{"compound": "rutile TiO2", "system": "pair made of Ti-site Mg and O-site F (Mg_Ti–F_O), charge 0, spin 1/2, about C1 symmetry, nucleus: Mg with 1 F at 2.01 Å and 5 O at 2.02 to 2.06 Å, part of the defect, 2.06 Å from the atom with the most spin", "method": "r2SCAN on HSE06 geometries", "remark": "this charge is never the stable one; the isotropic part lacks core polarization", "isotropic hyperfine constant a(²⁵Mg) [MHz]": 2.46, "b(²⁵Mg) = (A∥ − a)/2 [MHz]": -0.22}
{"compound": "(CH3)3CNH2 adsorbed on Rh(111) precovered with 9.9 F per nm²", "system": "1.01 nm² cell", "method": "rev-vdW-DF2", "net QTAIM charge on the adsorbate [e]": 0.46, "Δφ on adsorption [eV]": -1.38, "upper end of the adsorbate's harmonic vibrational spectrum [cm⁻¹]": 3212}
{"compound": "hydroxyl-terminated α-Al2O3(0001) at a bridging OH coverage of 15.3 nm⁻²", "system": "O atom (in a molecule with no bond to the surface; bonded to C; accepting 2 H bonds from O) of intact adsorbed tBuCOOH, coverage 0.73 per nm²", "method": "r2SCAN ΔSCF on r2SCAN+rVV10 geometries", "remark": "not checked against measurements", "core-level O 1s binding-energy shift (relative to O bonded to C in gaseous tBuCOOH) [eV]": -1.46, "initial-state part of the O 1s shift (relative to O bonded to C in gaseous tBuCOOH) [eV]": -0.38, "final-state (screening) part of the O 1s shift (relative to O bonded to C in gaseous tBuCOOH) [eV]": -1.08}
{"compound": "interstitial H in amorphous In-Ga oxide (In:Ga = 2:1)", "system": "Fermi level at the conduction band minimum, against ½H2", "method": "DD-PBE0", "remark": "a learned potential made the glass; the activation energy is too high, to judge by measurements", "σ(E_f,min + Em,LR) over samples, q = +1 [eV]": 0.10}
{"compound": "β-Ga2O3", "system": "pair made of Ga-site Zn and Ga-site Fe (Zn_Ga–Fe_Ga), charge +2, spin 3, on the Ga site with 4 O at a mean 1.84 Å and the Ga site with 6 O at a mean 2.00 Å, about C1 symmetry, nucleus: O with 2 Ga at 1.90 to 2.03 Å and 1 Zn at 1.98 Å, 3.63 Å from the atom with the most spin", "method": "r2SCAN on HSE06 geometries", "remark": "the ground state is unsure; in a test radical the isotropic part was over 25% off the all-electron value", "¹⁷O isotropic hyperfine coupling constant [MHz]": -16.9, "anisotropic part b of the ¹⁷O hyperfine interaction (A∥ = a_iso + 2b) [MHz]": -15.7}
{"compound": "the reaction Ti(CH3NCH2)(N(CH3)2)2(Cp)* → Ti(N(CH3)2)2(Cp)* + CH3NCH2* on Si-terminated TiSi(210) (axes b < c < a)", "method": "harmonic transition-state theory on r2SCAN+rVV10//rev-vdW-DF2", "remark": "the same calculation in rev-vdW-DF2 missed its lab check on barriers; the barrier may be too low, as DFT didn't follow the whole path", "log10 of the forward rate constant in s⁻¹ at 200 °C": 11.0, "log10 of the forward rate constant in s⁻¹ at 300 °C": 11.3, "log10 of the forward rate constant in s⁻¹ at 400 °C": 11.5, "log10 of the reverse reaction rate per site in s⁻¹ at unit coverages and 300 °C": -0.4}
{"compound": "Si-covered Ir(100) surface (atomic Si adlayer)", "system": "1.19 nm² cell", "method": "optB88-vdW//rev-vdW-DF2", "remark": "at best metastable in rev-vdW-DF2", "average formation energy per adsorbate with respect to SiH4 and H2 gases, 13.4 adsorbates/nm² [eV]": -1.16}
{"compound": "dangling bond on a germanium atom with two Ge and one O nearest neighbors, in the vicinity of the GeO2/Ge(001) interface", "system": "0.9 Å into the Ge from interface 1, total charge 0, reaction: Ge-H + NH3 → Ge-NH2 + H2", "method": "RPBE", "remark": "one path at one site in one model; the bonds that change differ from those named; an end point may not be fully relaxed; may include a change elsewhere in the stack; more than one step, with one saddle converged; not checked against measurements", "activation energy for the reverse reaction, Ea,r [eV]": 1.75}
{"compound": "adsorbate-free Cu(111)", "system": "C atom (bonded to 3 H and O; C-O 1.42 Å; one of 2 alike) of intact adsorbed Al(OMe)3, coverage 1.14 per nm²", "method": "PBEsol ΔSCF on r2SCAN+rVV10 geometries", "remark": "not checked against measurements", "core-level C 1s binding-energy shift (relative to C bonded to 3 H and O in gaseous Al(OMe)3, after adding the adsorbate-free surface's work function) [eV]": -1.59}
{"compound": "reaction Ti(N(CH3)2)2Cl2* → Ti(CH3NCH2)(N(CH3)2)Cl2* + H* on Al-terminated γ-TiAl(110) precovered with 3.7 N(CH3)2 per nm²", "system": "1.37 nm² cell", "method": "RPBE//rev-vdW-DF2", "remark": "may include the slab's own magnetism; the program warned about an electronic state; no saddle was found on the path; it binds differently on the clean surface", "gas-referenced peak energy of the proposed pathway relative to that on the bare surface [eV]": 1.14}
{"compound": "undercoordinated Si atom with three O neighbours near the interface in model 3 of SiO2 on Si(001)", "system": "3.6 Å into the amorphous SiO2 from interface 2, total charge 0, reaction: Si-H + H2O → Si-OH + H2", "method": "HSE06 + transition-state theory with a kT/h prefactor", "remark": "one path at one site in one model; an end point may not be fully relaxed; not checked against measurements", "lg(kf/s⁻¹), ZPE-corrected, at 125 °C": -4.8, "lg(kf/s⁻¹), ZPE-corrected, at 400 °C": 2.7, "log10 of the backward rate constant in s⁻¹, including ZPE correction, at 125 °C": -15.1, "log10 of the backward rate constant in s⁻¹, including ZPE correction, at 400 °C": -3.4}
{"compound": "amorphous InGaZnO4", "system": "reaction Zn-O + H2S → Zn-SH + H-O of one molecule with one Zn-O bond, at one 2.01 Å bond picked as typical, with the attacked Zn bonded to 4 O, and the leaving O to 2 Zn and 2 In at angles of 107°, 118° and 127° to the bond", "method": "PBE0-D3(BJ) on r2SCAN+rVV10 geometries", "remark": "a learned potential made the glass", "calculated Eg (Γ point, unreacted cell without the molecule) [eV]": 3.42}
{"compound": "H-covered Ge(110)", "system": "reaction GaCl3(g) + H* → GaCl2* + HCl(g) (exchange with a surface group; the two bonds swap partners) at a surface Ge atom, 1.36 nm² cell", "method": "ωB97M-V//r2SCAN+rVV10", "remark": "not checked against measurements", "barrier height referenced to the adsorbed state [eV]": 1.62, "saddle-point energy relative to the separated reactants [eV]": 0.98, "reverse reaction barrier relative to the adsorbed product state [eV]": 1.13, "Ea,overall incl. desorption (largest energy increase from any state to a later one) [eV]": 1.62}
{"compound": "Si(OH)2F-CH3 + H2O2 reaction in water (Si–C bond oxidation, low-k OSG cluster model)", "system": "3 further explicit waters, etchant at 1 mol/L, multistep oxidation", "method": "LC-ωPBE-D3(BJ)/SMD//B3LYP-D4", "remark": "this method missed its lab check", "Gibbs free energy barrier at 25 °C (largest rise from the reactants or any preceding minimum) [kJ/mol]": 182.9, "per-bond log10 TST rate (rate in s⁻¹) for 1 M etchant at T = 25 °C": -19.2}
{"compound": "adsorbate-free Ru(0001)", "system": "band of the skeletal bend at C bonded to Ni and O (mixed with the skeletal bend at Ni bonded to three C and three Ru; 2 modes per cell) at the reacting site after the step Ni(CO)4 → Ni(CO)3* + CO*, 1.0 nm² cell", "method": "PBEsol", "remark": "such values missed their lab check in r2SCAN+rVV10; the product may have lower forms", "harmonic band position averaged over modes with intensities as weights [cm⁻¹]": 379}
{"compound": "2H-WS2 (space group P63/mmc) with Tc replacing 4.17% of the W atoms (7.7×10²⁰ cm⁻³)", "system": "bulk layered crystal, periodic array of neutral dopants, at the undoped r2SCAN+rVV10 lattice, site symmetry mm2, no spin-orbit coupling", "method": "r2SCAN on r2SCAN+rVV10 geometries", "remark": "not checked against measurements; another form is close in energy, and other methods may prefer it", "mean energy of the second-lowest minority-spin Tc d level in the conduction band relative to the VBM [eV]": 2.03, "band bottom of the second-lowest minority spin Tc d resonance in the conduction band relative to EV [eV]": 1.88, "highest energy of the second-lowest minority-spin technetium d level in the conduction band above the valence-band top [eV]": 2.20, "filling of the second-lowest minority-channel Tc d resonance in the conduction band [%]": 0.0, "Tc-projected weight of the second-lowest minority-spin Tc d level in the conduction band [%]": 36}
{"compound": "decomposition of chemisorbed or physisorbed Hf(NH)F to surface-bound HfNF and H on Hf/N-terminated HfN(100)", "method": "rev-vdW-DF2", "remark": "this method puts whole depositions too far uphill", "reaction energy at infinite separation of the adsorbed species [eV]": 0.46}
{"compound": "reaction Al(N(CH3)2)(MeCp)* → Al(N(CH3)2)* + (MeCp)* on Al-terminated D023-ZrAl3(110)", "method": "optB88-vdW//rev-vdW-DF2", "remark": "this method puts whole depositions too far uphill", "reaction energy at infinite separation of the adsorbed species [eV]": 0.45}
{"compound": "shorted capacitor of wurtzite Al0.67Sc0.33N (0001) on Mo(110) and under Ru(0001)", "system": "8 cation planes thick, ordered alloy with zigzag chains of the rarer cation, bcc Mo and hcp Ru strained to fit the film, abrupt single-domain model, polarized toward the top interface, planes counted from the interface that the polarization points away from", "method": "r2SCAN+rVV10", "remark": "not checked against measurements", "average Bader charge of the cations in cation plane 7 [e]": 2.22, "average Bader charge of the cations in cation plane 8 [e]": 2.10}
{"compound": "hydroxylated monoclinic ZrO2(-111) surface (4.5 bridging OH/nm²)", "system": "C atom (bonded to H, 2 C and Hf; one of 2 alike) of intact adsorbed HfCp(NMe2)3, coverage 0.75 per nm²", "method": "r2SCAN+rVV10", "remark": "partly dissociated, with a bond stretched by over 18%; at best metastable, as a reacted form is lower; a bond of the surface opens", "bonded C–H distance [Å]": 1.08, "minimum C–C bond length [Å]": 1.42, "longest C-C bond distance [Å]": 1.43, "bonded C–Hf distance [Å]": 2.58, "z coordinate relative to the highest non-hydrogen atom of the slab without adsorbate [Å]": 3.1}
{"compound": "outward diffusion of O at the Si-terminated NbSi2(10-12) surface", "system": "1.0 O atoms/nm², from its most stable site up to 2.15 Å deep to that on the surface", "method": "r2SCAN+rVV10 on rescaled rev-vdW-DF2 geometries", "remark": "not checked against measurements; the saddle leads to a state with a displaced host atom", "overall activation energy (no ZPE) [eV]": 0.10}
{"compound": "cubic Y2O3", "space_group": "Ia-3", "system": "F on O's site next to Hf on Y's site, charge 0, on the Y site with 6 O at 2.25 to 2.33 Å, atom: Hf with 5 O at 2.07 to 2.23 Å, part of the defect", "method": "r2SCAN", "net Bader charge on Hf in the ground state [e]": 1.66}
{"compound": "aqueous [GeF2(OH)]⁻", "system": "trigonal pyramidal, singlet", "method": "B3LYP-D4/C-PCM with no outer waters", "shortest Ge–F bond length [Å]": 1.881, "longest Ge–F bond length [Å]": 1.889, "Ge–O(hydroxo) bond length [Å]": 1.888}
{"compound": "GaN", "system": "pair made of Ga-site Si and Ga-site Mg (Si_Ga–Mg_Ga), charge 0, C1 symmetry, local vibrational mode: the 9th highest of 9, in a phonon gap", "method": "r2SCAN", "remark": "its lab check passed, but had no case like this", "ω_harm [cm⁻¹]": 396, "harmonic frequency with the defect's ²⁸Si replaced by ³⁰Si [cm⁻¹]": 390, "harmonic LVM frequency for ¹⁵N instead of ¹⁴N at one nitrogen located 1.79 Å from the defect silicon [cm⁻¹]": 394}